Simulation summary

Crystal & Symmetry & System & Theory & Remark & Result \\
\hline
CuTmSi(0001) surface & P63/mmc & CuSi-terminated, with Tm beneath & r2SCAN meta-GGA & - & work function 5.03 eV \\
Ag2S2O7(001) surface & P-1 & O-terminated, with Ag beneath, from the bulk band edges & r2SCAN meta-GGA & - & ionization potential (IP) 6.70 eV \\
SnGeTe2 & R3m & Sn migration by the vacancy mechanism, charge: 2, path: the easiest & r²SCAN+rVV10 on a learned potential's paths & - & migration barrier 0.59 eV \\
TaCrAlC & P63/mmc & disordered solid solution & r2SCAN meta-GGA & - & mean first-shell distance R for Ta–C pairs 2.14 Å; mean first-shell distance R for Cr–C pairs 2.06 Å \\
Si & - & Hf migration by the interstitial mechanism, diamond-cubic, charge +1, unpaired electrons: 3 & RPA+ on HSE06's orbitals & If the spin changes on the way, to 1 unpaired electrons, the barrier in r2SCAN could be as low as 2.18 eV; If the spin changes on the way, to 1 unpaired electrons, the barrier in HSE06 could be as low as 2.21 eV; The program warned of gap_may_close & ΔE_m for three-dimensional migration 2.56 eV \\
CrSr2N3(010) surface & P-1 & Sr-terminated, with N beneath, from the bulk band edges & HSE06 hybrid DFT & The ionisation energy lies outside the usual range, so it may be wrong & CBM depth below vacuum -0.16 eV \\
Sn2AgLa2(20-1) surface & C2/m & La-terminated, with Sn, La and Sn beneath & r2SCAN meta-GGA & - & work function 2.90 eV \\
orthorhombic perovskite AlScO3 & - & oxygen monovacancy (V(O)), Wyckoff position 8d at (0.19, 0.56, 0.69) & r²SCAN with HSE06 band edges & - & no. of unpaired e⁻ (charge +2) 0.00; no. of unpaired e⁻ (charge +1) 1; no. of unpaired e⁻ (charge 0) 0.00; no. of unpaired e⁻ (charge -1) 1 \\
CdGeN2 & I-42d & antimony incorporated on the germanium sublattice (Sb(Ge)) & r²SCAN with HSE06 band edges & - & donor level (+/0) above E_v 2.01 eV; donor level (+/0) below E_c 0.02 eV \\
NbRhSr2O6 & R-3 & - & r2SCAN meta-GGA & - & minimum niobium–oxygen bond distance d_min 1.98 Å; minimum rhodium–oxygen bond distance d_min 2.02 Å; minimum strontium–oxygen bond distance d_min 2.57 Å \\
Al8SbAs7 & F-43m & carbon incorporated on the antimony sublattice (C(Sb)) & HSE06 hybrid DFT & - & acceptor level (0/-) above E_v 0.08 eV; acceptor level (0/-) below E_c 1.61 eV \\
Ga2Cu2Se3S(11-1) surface & C2 & CuGaSeS-terminated, with Cu beneath, from the bulk band edges & r2SCAN meta-GGA & - & CBM depth below vacuum 4.39 eV \\
Rh5Mg2GeB2(110) surface & P4/mbm & B-terminated, with 2 Rh (out of MgRh2) and 2 Ge beneath & r2SCAN meta-GGA & - & work function 5.03 eV \\
TlLiS & P4/nmm & hydrogen interstitial (H(i)) & r²SCAN+rVV10 with HSE06 band edges & - & transition level (+/-) above E_v 1.40 eV; transition level (+/-) below E_c 0.11 eV \\
GaMnSe3(100) surface & Pnma & Se-terminated, with Se and Mn beneath & r2SCAN meta-GGA & - & change in distance of the outermost Se atoms from the slab midplane on relaxation 0.08 Å \\
GaLiNa2As2(010) surface & Cmce & Na-terminated, with As beneath & r2SCAN meta-GGA & - & change in distance of the outermost Na atoms from the slab midplane on relaxation -0.09 Å \\